{"formula": "free-standing (001) slab of polar orthorhombic (Pca21) HfO₂ with 6 cation layers", "case": "1×2 slab, polar c axis, OH⁻ and H⁺ adsorbed on the positive and negative faces respectively, 3 of each per 52 Å² cell", "xc": "HSE06 on r²SCAN+rVV10 geometries", "remark": "not checked against measurements; sensitive to the arrangement of H", "vacuum-level shift on going from the negatively to the positively polarised face [eV]": 0.80}
{"formula": "free-standing (001) slab of polar orthorhombic (Pca21) Hf₀.₅Zr₀.₅O₂ with 6 cation layers", "case": "polar axis c, Hf and Zr in alternate planes, at +1.5% biaxial strain, with 1 × (OH⁻ added on the positive face and H⁺ added on the negative face) per 27 Å² cell", "xc": "HSE06 on r²SCAN+rVV10 geometries", "remark": "not checked against measurements; sensitive to the arrangement of H", "vacuum-level shift on going from the negatively to the positively polarised face [eV]": 0.40}
{"formula": "free-standing (001) slab of polar orthorhombic (Pca21) ZrO₂ with 6 cation layers", "case": "1×2 slab, polar c axis, OH⁻ and H⁺ adsorbed on the positive and negative faces respectively, 1 of each per 53 Å² cell", "xc": "HSE06 on r²SCAN+rVV10 geometries", "remark": "not checked against measurements; sensitive to the arrangement of H", "vacuum-level shift on going from the negatively to the positively polarised face [eV]": 1.31}